DFT-r2SCAN gives LiTb6Mg22 (R3m, No. 160) a mass density of 3.47 g/cm³, a formation energy with respect to competing phases of 29 meV atom⁻¹ and an electronic density of states at the Fermi level N(E_F) of 0.63 per eV per atom.

r²SCAN+rVV10 gives Nb2TeSe3I4 (Pc, No. 7) a mass density of 4.96 g/cm³, a formation energy with respect to competing phases of 77 meV atom⁻¹ and a cohesive energy per atom of 3.56 eV per atom.

DFT-r2SCAN gives X1-Y2SiO5 a mass density of 4.75 g/cm³, a formation energy with respect to competing phases of 12 meV atom⁻¹ and a cohesive energy per atom of 7.02 eV per atom. As measured, Y2SiO5 (phase not stated) has a density of 4.44 g/cm³.

DFT-r2SCAN predicts that Ba3BeO4 (R-3c, No. 167) has a mass density of 5.72 g/cm³, a formation energy with respect to competing phases of -18 meV atom⁻¹ and a cohesive energy per atom of 5.52 eV per atom.

DFT-PBEsol gives Ag2WO4 (Fd-3m) a mass density of 7.73 g/cm³ and a formation energy with respect to competing phases of 87 meV atom⁻¹. In the lab, Ag2WO4 (high-temperature, Pnn2) shows a density of 7.88 g/cm³.

DFT-r2SCAN gives Ti4VN5 (I4/m, No. 87) a mass density of 5.51 g/cm³, a formation energy with respect to competing phases of 8 meV atom⁻¹, a cohesive energy per atom of 6.55 eV per atom and an electronic density of states at the Fermi level N(E_F) of 0.27 per eV per atom.

DFT-r2SCAN predicts that KTa3O8 (Cmcm) has a mass density of 6.49 g/cm³, a formation energy with respect to competing phases of 50 meV atom⁻¹ and a cohesive energy per atom of 6.95 eV per atom.

DFT-r2SCAN gives Ag4TeSe5 (I4/m, No. 87) a mass density of 7.24 g/cm³, a formation energy with respect to competing phases of 16 meV atom⁻¹, a cohesive energy per atom of 2.72 eV per atom and an electronic density of states at the Fermi level N(E_F) of 0.45 per eV per atom.

DFT-r2SCAN gives Mn2Co2NiRhSn2 (R3m) a mass density of 9.24 g/cm³, a formation energy with respect to competing phases of -5 meV atom⁻¹, a cohesive energy per atom of 4.36 eV per atom and an electronic density of states at the Fermi level N(E_F) of 0.19 per eV per atom.

DFT-r2SCAN gives TaSbO4 (Pbcn, No. 60) a mass density of 7.20 g/cm³, a formation energy with respect to competing phases of 136 meV atom⁻¹ and a cohesive energy per atom of 5.93 eV per atom. Experimentally, TaSbO4 (stibiotantalite, Pna21) has a density of 7.53 g/cm³.

r²SCAN+rVV10 gives Y4Th2Zr3O14Cl2F2 (P-3m1, No. 164) a mass density of 6.22 g/cm³ and a cohesive energy per atom of 7.27 eV per atom.

DFT-r2SCAN gives Zr3Tl2C2 (R-3m, No. 166) a mass density of 9.35 g/cm³, a formation energy with respect to competing phases of 69 meV atom⁻¹, a cohesive energy per atom of 5.88 eV per atom and an electronic density of states at the Fermi level N(E_F) of 0.29 per eV per atom.

DFT-r2SCAN gives La2ThV2N6 (I4/mmm, No. 139) a mass density of 7.73 g/cm³, a formation energy with respect to competing phases of -32 meV atom⁻¹, a cohesive energy per atom of 6.32 eV per atom and an electronic density of states at the Fermi level N(E_F) of 0.38 per eV per atom.

DFT-r2SCAN predicts that HfN (P6_3/mmc, No. 194) has a mass density of 13.75 g/cm³, a cohesive energy per atom of 7.49 eV per atom and an electronic density of states at the Fermi level N(E_F) of 0.10 per eV per atom. Experimentally, HfN (Fm-3m) has a cohesive energy of 371 kcal/mol. Experimentally, HfN (cubic, Fm-3m) has a density of 13.9 g/cm³.

r²SCAN+rVV10 predicts that YHg2Te4 (R-3m, No. 166) has a mass density of 6.82 g/cm³, a formation energy with respect to competing phases of 117 meV atom⁻¹, a cohesive energy per atom of 2.83 eV per atom and an electronic density of states at the Fermi level N(E_F) of 0.43 per eV per atom.

DFT-r2SCAN predicts that La6Ce3N10 (R-3m, No. 166) has a mass density of 6.93 g/cm³, a formation energy with respect to competing phases of -3 meV atom⁻¹ and a cohesive energy per atom of 5.93 eV per atom.

DFT-r2SCAN predicts that BaSc31Se32 (P4/mmm, No. 123) has a mass density of 5.06 g/cm³, a formation energy with respect to competing phases of 61 meV atom⁻¹, a cohesive energy per atom of 5.04 eV per atom and an electronic density of states at the Fermi level N(E_F) of 0.60 per eV per atom.

r²SCAN+rVV10 predicts that CsLiSe (P4/nmm, No. 129) has a mass density of 4.28 g/cm³ and a cohesive energy per atom of 3.11 eV per atom.

r²SCAN+rVV10 gives Ga6AlAs4Te4 (F-43m) a mass density of 5.31 g/cm³, a formation energy with respect to competing phases of 73 meV atom⁻¹, a cohesive energy per atom of 3.32 eV per atom and an electronic density of states at the Fermi level N(E_F) of 0.24 per eV per atom.

DFT-r2SCAN gives Ba18Y11BiMo6O54 (P-1) a mass density of 6.07 g/cm³, a formation energy with respect to competing phases of 24 meV atom⁻¹ and a cohesive energy per atom of 6.11 eV per atom.

DFT-r2SCAN predicts that CuAu5Tl3As4P2 (P2_1/m, No. 11) has a mass density of 9.72 g/cm³, a formation energy with respect to competing phases of 62 meV atom⁻¹, a cohesive energy per atom of 3.11 eV per atom and an electronic density of states at the Fermi level N(E_F) of 0.33 per eV per atom.

DFT-r2SCAN predicts that CsGdOs4Si4 (P4/mmm, No. 123) has a mass density of 9.26 g/cm³, a formation energy with respect to competing phases of 132 meV atom⁻¹, a cohesive energy per atom of 5.98 eV per atom and an electronic density of states at the Fermi level N(E_F) of 0.59 per eV per atom.

DFT-r2SCAN predicts that Fe14Pd44BeB (Pm) has a mass density of 10.61 g/cm³, a formation energy with respect to competing phases of 46 meV atom⁻¹, a cohesive energy per atom of 4.40 eV per atom and an electronic density of states at the Fermi level N(E_F) of 0.42 per eV per atom.

DFT-r2SCAN predicts that HfZrO4 (P2_1/c, No. 14) has a mass density of 7.27 g/cm³, a formation energy with respect to competing phases of 52 meV atom⁻¹ and a cohesive energy per atom of 7.62 eV per atom.

DFT-r2SCAN predicts that Ti5NbC4 (C2/m, No. 12) has a mass density of 5.13 g/cm³, a formation energy with respect to competing phases of 75 meV atom⁻¹, a cohesive energy per atom of 6.83 eV per atom and an electronic density of states at the Fermi level N(E_F) of 0.58 per eV per atom.

DFT-r2SCAN predicts that AgPbZn2(AsO4)3 (C2/c, No. 15) has a mass density of 5.70 g/cm³, a formation energy with respect to competing phases of 38 meV atom⁻¹ and a cohesive energy per atom of 3.97 eV per atom.

r²SCAN+rVV10 predicts that BiCuSe2 (P-3m1, No. 164) has a mass density of 7.44 g/cm³, a formation energy with respect to competing phases of 31 meV atom⁻¹ and a cohesive energy per atom of 3.32 eV per atom.

r²SCAN+rVV10 gives LiGdHg30Se8S24 (Cm) a mass density of 7.46 g/cm³, a formation energy with respect to competing phases of 61 meV atom⁻¹ and a cohesive energy per atom of 2.23 eV per atom.

DFT-PBEsol gives CuAu6In2 (P-62m, No. 189) a mass density of 15.69 g/cm³, a formation energy with respect to competing phases of 61 meV atom⁻¹ and an electronic density of states at the Fermi level N(E_F) of 0.25 per eV per atom.

DFT-r2SCAN gives Pt2NiAl (P4/mmm) a mass density of 14.61 g/cm³, a formation energy with respect to competing phases of -30 meV atom⁻¹, a cohesive energy per atom of 5.60 eV per atom and an electronic density of states at the Fermi level N(E_F) of 0.42 per eV per atom.

DFT-r2SCAN gives Sr7Ru12O36(O2)2 (P-1, No. 2) a mass density of 4.96 g/cm³, a formation energy with respect to competing phases of 23 meV atom⁻¹ and a cohesive energy per atom of 5.04 eV per atom.

r²SCAN+rVV10 gives cubic Cs2AgBiBr6 a mass density of 4.97 g/cm³, a formation energy with respect to competing phases of -5 meV atom⁻¹ and a cohesive energy per atom of 2.92 eV per atom.